First-principles data

1. the gas-phase dissociative ionization e⁻ + TiH2Cl2 → TiHCl2 + H⁺ + 2 e⁻: r²SCAN-D4//ωB97X-D3(BJ) (remark: not checked against measurements) thermochemical threshold energy at 0 K 15.96 eV
2. gas-phase fragmentation of SiCl3(NiPr2) into separated NiPr2⁺ (isomerized) and SiCl3⁻ ions by inelastic electron scattering: PBE0-D3(BJ)//ωB97X-D3(BJ) (remark: not checked against measurements) thermochemical threshold energy at 0 K 6.27 eV
3. gas-phase DEA pathway from CoO(OH)2 to the fragment anion OH⁻ and its neutral counterpart CoO(OH): CCSD(T)//ωB97X-D3(BJ) (remark: not checked against measurements; some of this molecule's thresholds have a large triples correction) thermochemical threshold energy at 0 K 0.64 eV
4. electron-impact fragmentation of GeCl2(NH2) gas into the positive ion GeCl2⁺ and the negative ion NH2⁻: ωB97M-V//ωB97X-D3(BJ) (remark: not checked against measurements) thermochemical threshold energy at 0 K 11.03 eV
5. gas-phase ion-pair formation e⁻ + PH2(tBu) → PH(tBu)⁺ (rearranged) + H⁻ + e⁻: CCSD(T)//ωB97X-D3(BJ) (remark: not checked against measurements) thermochemical threshold energy at 0 K 9.49 eV
6. gas-phase EI fragmentation pathway P(OH)3 + e⁻ → [P(OH)2]⁺ + OH + 2e⁻: CCSD(T)//ωB97X-D3(BJ) (remark: not checked against measurements) thermochemical threshold energy at 0 K 11.63 eV
7. the gas-phase dissociative ionization e⁻ + Ta(NtBu)(NEt2)3 → Ta(NEt2)3⁺ + NtBu + 2 e⁻: B2GP-PLYP-D3(BJ)//ωB97X-D3(BJ) (remark: not checked against measurements) thermochemical threshold energy at 0 K 11.08 eV
8. the gas-phase dissociative ionization e⁻ + CuCl(C2H4) → CuCl + C2H4⁺ + 2 e⁻: r²SCAN-D4//ωB97X-D3(BJ) (remark: not checked against measurements) thermochemical threshold energy at 0 K 12.21 eV
9. the gas-phase dissociative electron attachment e⁻ + SiF2I → SiF2 + I⁻: CCSD(T)//ωB97X-D3(BJ) (remark: not checked against measurements) thermochemical threshold energy at 0 K -1.88 eV
10. the gas-phase dissociative ionization e⁻ + RhFCl2 → RhFCl + Cl⁺ + 2 e⁻: ωB97M-V//ωB97X-D3(BJ) (remark: not checked against measurements) thermochemical threshold energy at 0 K 14.86 eV
11. gas-phase ion-pair dissociation e⁻ + In(O)H → InH⁺ + O⁻ + e⁻: r²SCAN-D4//ωB97X-D3(BJ) (remark: not checked against measurements) thermochemical threshold energy at 0 K 9.98 eV
12. gas-phase DEA pathway from Mo(CO)(PF3) to the fragment anion PF3⁻ and its neutral counterpart Mo(CO): PBE0-D3(BJ)//ωB97X-D3(BJ) (remark: not checked against measurements; a ground state's spin is unsure) thermochemical threshold energy at 0 K 1.77 eV
13. gas-phase dissociative ionization e⁻ + NbO(OMe) → NbO⁺ + OCH3 + 2 e⁻: PBE0-D3(BJ)//ωB97X-D3(BJ) (remark: not checked against measurements) thermochemical threshold energy at 0 K 11.23 eV
14. gas-phase dissociative ionization e⁻ + SiMe(OEt)2 → SiMe(OEt) + OEt⁺ (rearranged) + 2 e⁻: ωB97M-V//ωB97X-D3(BJ) (remark: not checked against measurements) thermochemical threshold energy at 0 K 9.40 eV
15. the gas-phase dissociative ionization e⁻ + Co(C2Me2)(CO)(NO) → Co(C2Me2)(NO)⁺ + CO + 2 e⁻, C2Me2: 2-butyne: B2GP-PLYP-D3(BJ)//ωB97X-D3(BJ) (remark: not checked against measurements; a ground state's spin is unsure) thermochemical threshold energy at 0 K 8.63 eV
16. gas-phase dissociative electron attachment e⁻ + Se(vinyl)Cl → SeCl⁻ + C2H3: CCSD(T)//ωB97X-D3(BJ) (remark: not checked against measurements) thermochemical threshold energy at 0 K 0.60 eV
17. gas-phase ion-pair formation e⁻ + Si(vinyl)Cl → Si(vinyl)⁺ + Cl⁻ + e⁻: ωB97M-V//ωB97X-D3(BJ) (remark: not checked against measurements) thermochemical threshold energy at 0 K 7.59 eV
18. gas-phase ion-pair formation e⁻ + n-C6H14 → CH3CH2CHCH2CH2CH3⁺ + H⁻ + e⁻, parent molecule: hexane: CCSD(T)//ωB97X-D3(BJ) (remark: not checked against measurements) thermochemical threshold energy at 0 K 10.46 eV
19. gas-phase dissociative electron attachment e⁻ + TiCl4(NMe3) → TiCl3(NMe3)⁻ + Cl: ωB97M-V//ωB97X-D3(BJ) (remark: not checked against measurements; far from the other functionals) thermochemical threshold energy at 0 K 1.24 eV
20. gas-phase ion-pair dissociation e⁻ + CoHF2 → CoHF⁺ + F⁻ + e⁻: PBE0-D3(BJ)//ωB97X-D3(BJ) (remark: not checked against measurements) thermochemical threshold energy at 0 K 10.80 eV
21. the gas-phase dissociative electron attachment e⁻ + ZrCpH → ZrH⁻ + Cp: B2GP-PLYP-D3(BJ)//ωB97X-D3(BJ) (remark: not checked against measurements; spin-contaminated) thermochemical threshold energy at 0 K 4.26 eV
22. gas-phase DI channel e⁻ + BiOF → 2e⁻ + BiO⁺ + F: ωB97M-V//ωB97X-D3(BJ) (remark: not checked against measurements) thermochemical threshold energy at 0 K 12.14 eV
23. the gas-phase dissociative ionization e⁻ + CHClBr → CHCl⁺ + Br + 2 e⁻: B2GP-PLYP-D3(BJ)//ωB97X-D3(BJ) (remark: not checked against measurements) thermochemical threshold energy at 0 K 12.01 eV
24. gas-phase dissociative ionization e⁻ + SiMe(OEt) → Si(OEt) + CH3⁺ + 2 e⁻: ωB97M-V//ωB97X-D3(BJ) (remark: not checked against measurements) thermochemical threshold energy at 0 K 12.95 eV